DFT results

TlSbO3 (P6322)
functional: r2SCAN+rVV10
mh (∥ ab): 0.96 m_e
hole mass parallel to the c-axis: 0.66 m_e

C4H17N8O4PS2 (P-1, No. 2)
functional: r2SCAN+rVV10
effective mass of holes in the b direction: 8.7 m_e
effective mass of holes at 6° to the a-axis: 24 m_e